r²SCAN run on NiSiGe (space group Pmn21), on the lattice of PtSiGe finished: lowest optical phonon at the zone centre (negative if imaginary) = 68.49 cm⁻¹
PBEsol run on AlScN2 (space group C2/m) finished: lowest optical phonon at the zone centre (negative if imaginary) = 193.9 cm⁻¹
WC run on RuPtO4 (space group Cmmm) finished: lowest optical phonon at the zone centre (negative if imaginary) = -70.84 cm⁻¹
PET-OMAD-S (machine-learned potential) run on Ti2Hg (space group I4/mmm, No. 139) finished: lowest optical phonon at the zone centre (negative if imaginary) = 88.91 cm⁻¹
PBEsol run on TiCu3S4 (space group P-43m) finished: lowest optical phonon at the zone centre (negative if imaginary) = 84.48 cm⁻¹, electron-phonon coupling constant λ = 0.536, electrons' mean free path at 300 K = 1.741 nm
LDA run on CsI2 (space group C2/m, No. 12) finished: lowest optical phonon at the zone centre (negative if imaginary) = 16.69 cm⁻¹
SOGGA run on In4NSbPAs (space group Cm, No. 8), +1.5% uniaxial strain along [010] finished: lowest optical phonon at the zone centre (negative if imaginary) = 34.58 cm⁻¹
PBEsol+D3(BJ) run on AlGaSe5 (space group I-4), at 2 GPa finished: lowest optical phonon at the zone centre (negative if imaginary) = 85.56 cm⁻¹, mean electronic relative permittivity = 13.08, long-wavelength refractive index (mean over directions) = 3.616, birefringence (extraordinary less ordinary index) = -0.904
LDA run on niobium arsenide (space group I41md, No. 109), +1% biaxial strain in the (110) plane finished: lowest optical phonon at the zone centre (negative if imaginary) = 148.5 cm⁻¹
PBEsol run on Cu3Si2 (space group R-3m, No. 166), +3.38% shear strain between [0001] and [1-100] finished: lowest optical phonon at the zone centre (negative if imaginary) = 79.92 cm⁻¹
PBEsol run on MgTaAu2 (space group Pmmm, No. 47) finished: lowest optical phonon at the zone centre (negative if imaginary) = 76.24 cm⁻¹, electron-phonon coupling constant λ = 0.543, electrons' mean free path at 300 K = 7.392 nm
SOGGA run on PtPb2 (space group Fm-3m, No. 225) finished: lowest optical phonon at the zone centre (negative if imaginary) = 98.36 cm⁻¹
PET-MAD-S 1.6 (machine-learned potential) run on NbTi2MoB4 (space group Amm2, No. 38) finished: lowest optical phonon at the zone centre (negative if imaginary) = 190.9 cm⁻¹
r²SCAN run on MgAg2SiTe4 (space group I-4) finished: lowest optical phonon at the zone centre (negative if imaginary) = 26.71 cm⁻¹, mean electronic relative permittivity = 7.918, long-wavelength refractive index (mean over directions) = 2.814
PBEsol run on CuPt-ordered GaAlAs2 (space group R3m), at 1.5 GPa finished: lowest optical phonon at the zone centre (negative if imaginary) = 60.72 cm⁻¹, mean lattice thermal conductivity at 300 K = 36.07 W/(m K), lattice thermal conductivity across the c axis at 300 K = 37.31 W/(m K), lattice thermal conductivity along the c axis at 300 K = 33.60 W/(m K), mean lattice thermal conductivity at 300 K with a single isotope of each element = 36.52 W/(m K) [experiment: Al0.5Ga0.5As (alloy, F-43m) at ambient pressure: thermal conductivity 11 W/(m K) (alloy)]
r²SCAN run on MoZr2N (space group Immm, No. 71) finished: lowest optical phonon at the zone centre (negative if imaginary) = 138.3 cm⁻¹
r²SCAN run on ScHfNbO6 (space group P-31c) finished: lowest optical phonon at the zone centre (negative if imaginary) = 30.03 cm⁻¹, mean electronic relative permittivity = 4.880, long-wavelength refractive index (mean over directions) = 2.209, birefringence (extraordinary less ordinary index) = -0.241
WC run on ordered Zn0.5Cd0.5Se (space group P4/mmm, No. 123) finished: lowest optical phonon at the zone centre (negative if imaginary) = -31.21 cm⁻¹
PET-MAD-S 1.6 (machine-learned potential) run on Cs2KAt3 (space group P-3m1, No. 164) (remark: doubtful: it relaxed to a cell whose proportions differ from the given one's by over 8%) finished: lowest optical phonon at the zone centre (negative if imaginary) = 24.64 cm⁻¹
PBEsol run on In4SbBi3 (space group P-43m) finished: lowest optical phonon at the zone centre (negative if imaginary) = 21.11 cm⁻¹
PET-OMat-S+D3(BJ) (machine-learned potential) run on Zn3Se2Te (space group I-4m2, No. 119) finished: lowest optical phonon at the zone centre (negative if imaginary) = 49.53 cm⁻¹
PET-MAD-S 1.6 (machine-learned potential) run on NaAlS2 (space group R-3m) finished: lowest optical phonon at the zone centre (negative if imaginary) = -105.4 cm⁻¹
PBEsol run on Rb2Li2SeTe (space group P4mm) finished: lowest optical phonon at the zone centre (negative if imaginary) = 61.85 cm⁻¹, mean lattice thermal conductivity at 300 K = 1.413 W/(m K), lattice thermal conductivity across the c axis at 300 K = 1.717 W/(m K), lattice thermal conductivity along the c axis at 300 K = 0.807 W/(m K), mean lattice thermal conductivity at 300 K with a single isotope of each element = 1.431 W/(m K)
rVV10 run on Sn3SSe5 (space group R3, No. 146), +1.2% shear strain between [1-100] and [11-20] finished: lowest optical phonon at the zone centre (negative if imaginary) = 54.76 cm⁻¹
vdW-DF-C09 run on BaTaP2 (space group R-3m, No. 166) finished: lowest optical phonon at the zone centre (negative if imaginary) = 80.48 cm⁻¹
PBEsol run on Zr2VTiSi4 (space group Pm, No. 6) finished: lowest optical phonon at the zone centre (negative if imaginary) = 156.8 cm⁻¹, electron-phonon coupling constant λ = 0.327, electrons' mean free path at 300 K = 4.785 nm
HSE06 run on Mg2Y2LuIn (space group P-3m1), -1.5% biaxial strain in the (0001) plane finished: lowest optical phonon at the zone centre (negative if imaginary) = 81.04 cm⁻¹
MACE-MPA-0 (machine-learned potential) run on WMnMoAl (space group F-43m, No. 216), on the lattice of WMnFeAl finished: lowest optical phonon at the zone centre (negative if imaginary) = 209.2 cm⁻¹
r²SCAN run on Sc3Ag2Zn (space group P4/mmm, No. 123), on the lattice of Sc3Cu2Zn finished: lowest optical phonon at the zone centre (negative if imaginary) = 93.18 cm⁻¹
WC run on Pd3In (space group Pm-3m, No. 221), -1.6% uniaxial strain along [110] finished: lowest optical phonon at the zone centre (negative if imaginary) = 117.8 cm⁻¹
BEEF-vdW run on PtAlO2 (space group R-3m) finished: lowest optical phonon at the zone centre (negative if imaginary) = 168.8 cm⁻¹
LDA run on Zr2RuRh (space group Fm-3m, No. 225) finished: lowest optical phonon at the zone centre (negative if imaginary) = 141.1 cm⁻¹